monoclinic TlYFeCl6 (C2) | r2SCAN+U+rVV10 | Vzz(Tl) -2.86 ×10²¹ V/m² | Tl-site field-gradient asymmetry parameter 0.20 | Vzz(Y) 1.24 ×10²¹ V/m² | Y-site field-gradient asymmetry parameter 0.36 | Vzz(Fe) 20.5 ×10²¹ V/m² | Fe-site field-gradient asymmetry parameter 0.09
orthorhombic Sc6IrAl5 (Cmmm) | DFT (r2SCAN) | enthalpy of formation -0.58 eV/atom
orthorhombic Na2Be2Si3O9 (Pnma) | DFT (r2SCAN) | B0 74 GPa
RbInI4 (R3c) | hybrid DFT (HSE06) | calculated energy band gap 3.47 eV
tetragonal LaPt2P2 (P4/nmm) | DFT (r2SCAN) | real relative permittivity (n² − k²) at 633 nm 3.7 | imaginary part of the dielectric function at 633 nm 15
hexagonal NiAl6Si2 (P-62m) | DFT (r2SCAN) | shortest Ni–Al bond length 2.45 Å | shortest Al–Si bond length 2.51 Å
monoclinic FrMoBr6 (C2/c) | r2SCAN+U+rVV10 | depth of the other spin channel's band edge below the valence band maximum 0.27 eV | energy of the other spin channel's band edge above the conduction band minimum 1.42 eV
rhombohedral La3Rh2Ir7 (R-3m) | DFT (r2SCAN) | worst-axis resistivity scaling figure of merit ρ0 × λ 16.7 ×10⁻¹⁶ Ω m²